FeAg3 (Pm-3m) was studied in r²SCAN+rVV10 (remark: not the ground state; doubtful: it includes the strain energy of another functional's geometry), where its formation energy equals 0.4 eV per atom.